Ag4 P10 Pb1 (space group R3m, rhombohedral) by r2SCAN => per-atom electron population of the occupied P(3p) states 3.6, centroid of the occupied P 3p PDOS (E_VBM = 0) -4.24 eV
C4H2O3 (space group P212121, orthorhombic) by r2SCAN+rVV10 => electron band mass 6.30 m_e
Mn1 Pd2 Te6 (space group C2/m, monoclinic) by r2SCAN+rVV10 => EFG tensor eigenvalue Vzz for Mn 0.69 ×10²¹ V/m², (Vxx − Vyy)/Vzz at the Mn site 0.13, absolute value of the nuclear quadrupole coupling constant of manganese 5.54 MHz, highest Mn NQR frequency 1.66 MHz, EFG tensor eigenvalue Vzz for Pd 1.48 ×10²¹ V/m², (Vxx − Vyy)/Vzz at the Pd site 0.91
B2 H8 K1 Tl1 (space group R-3m, rhombohedral) by r2SCAN => per-atom electron population of the occupied K(3p) states 6.0, centroid of the occupied K 3p PDOS (E_VBM = 0) -11.64 eV, per-atom electron population of the occupied Tl(6s) states 2.0, centroid of the occupied Tl 6s PDOS (E_VBM = 0) -2.28 eV, per-atom electron population of the occupied Tl(6p) states 0.4, centroid of the occupied Tl 6p PDOS (E_VBM = 0) -3.08 eV
Dy3 Fe1 Ga1 Se7 (space group P63, hexagonal) by r2SCAN => C11 92.1 GPa, C12 37.9 GPa, C13 38.9 GPa, C33 95.3 GPa, C44 29.2 GPa
Pb3 Se4 Sr1 (space group I4/mmm, tetragonal) by HSE06 => calculated VBM–CBM gap 1.1 eV
Ag2 Ce1 Rb2 Se4 (space group C2/m, monoclinic) by r2SCAN+rVV10 => centroid of the occupied Ce 4f PDOS (E_VBM = 0) -1.06 eV, per-atom electron population of the occupied Se(4p) states 4.8, centroid of the occupied Se 4p PDOS (E_VBM = 0) -2.18 eV
C1 Ge1 Sc4 Sn1 (space group Cmcm, orthorhombic) by r2SCAN => per-atom electron population of the occupied Sc(3d) states 1.7, band center ε_3d − EF of occupied Sc states -2.39 eV, per-atom electron population of the occupied Sn(5s) states 1.4, band center ε_5s − EF of occupied Sn states -7.73 eV, per-atom electron population of the occupied Sn(5p) states 3.4, band center ε_5p − EF of occupied Sn states -2.24 eV
MgPd2Al (space group P4/mmm) by r2SCAN => hyperbolic window width 0.00 eV, average interband ε₂ between 800 and 2500 nm 19
B1 Cu1 La1 O5 Ra1 (space group P4bm, tetragonal) by r2SCAN shifted to the HSE06 gap => direct absorption onset at α = 1 μm⁻¹ 3.36 eV, calculated onset energy in excess of the band gap Eg 0.68 eV, direct absorption onset at α = 10 μm⁻¹ 3.39 eV, optical absorption coefficient for vertical transitions at a wavelength of 589 nm 0.00 per μm, ideal PCE at 0.5 μm absorber thickness (direct transitions only) 1.5 %
Mg1 Mn4 Ti5 (space group P4/mmm, tetragonal) by r2SCAN => net magnetic moment μ 0.2 Bohr magnetons per atom
CaMg6Ag6 (space group Immm) by r2SCAN => mean atoms-in-molecules (AIM) charge on Ca 1.36 e, mean atoms-in-molecules (AIM) charge on Mg 1.28 e, mean atoms-in-molecules (AIM) charge on Ag -1.51 e